Calculated properties

PBEsol predicts that LiGaW$_2$O$_8$ in P2/c (+4.5% [001]/[010] shear strain) has a strain energy per atom of 5.347 meV/atom and a τ$_{shear}$ of 3.518 GPa.
MACE-MPA-0 (machine-learned potential) gives Hf$_2$Zr$_2$C$_3$N in R3m (+1% strain applied along the [0001] axis) a strain energy per atom of 1.728 meV/atom and a uniaxial stress (tension positive) of 4.375 GPa.
PBE predicts that La2ScAlO6 in R-3 (+0.8% biaxial strain in the (0001) plane) has a strain energy per atom of 1.656 meV/atom and a mean biaxial stress (tension positive) of 2.793 GPa.
PBEsol predicts that Zr$_2$TiGeO$_8$ in Cm (biaxially strained by +1% in the (100) plane) has a strain energy per atom of 1.574 meV/atom and a mean biaxial stress (tension positive) of 1.987 GPa.
LDA predicts that ordered Si$_{0.5}$Sn$_{0.5}$ in P6$_3$mc (under biaxial strain of +1% in the (0001) plane, other dimensions fixed) has a strain energy per atom of 2.581 meV/atom and a mean biaxial stress (tension positive) of 1.526 GPa.
PBE gives ordered Hf$_{0.75}$Zr$_{0.25}$O$_2$ in P$\bar{4}$m2 (under biaxial strain of +2% in the (100) plane, other dimensions fixed) a strain energy per atom of 8.873 meV/atom and a mean biaxial stress (tension positive) of 6.332 GPa.
rigid-ion Morse (force field) gives Ti$_3$GeO$_8$ in Cm (biaxially strained by +3% in the (100) plane) a strain energy per atom of 18.90 meV/atom and a mean biaxial stress (tension positive) of 8.808 GPa.
PW91 gives ZrSiS in P4/nmm (+1.6% biaxial strain in the (110) plane) a strain energy per atom of 7.373 meV/atom and a mean biaxial stress (tension positive) of 4.174 GPa.
GFN1-xTB (tight binding) gives In$_4$N$_3$As in Amm2 (biaxially strained by -1% in the (010) plane) a strain energy per atom of 1.087 meV/atom and a mean biaxial stress (tension positive) of -0.894 GPa.
PBE+D3(BJ) predicts that HgClI in P-4m2 (+1.5% shear strain between [100] and [001]) has a strain energy per atom of 0.046 meV/atom and a τ$_{shear}$ of 0.028 GPa.
rev-vdW-DF2 predicts that h-boron nitride (biaxially strained by +1.2% in the (0001) plane) has a strain energy per atom of 8.198 meV/atom and a mean biaxial stress (tension positive) of 12.23 GPa.
PET-OMAD-S+D3(BJ) (machine-learned potential) predicts that ordered Cd$_{0.25}$Hg$_{0.5}$Zn$_{0.25}$S in Amm2 (under biaxial strain of +4.5% in the (100) plane, other dimensions fixed) has a strain energy per atom of 40.27 meV/atom and a mean biaxial stress (tension positive) of 5.726 GPa.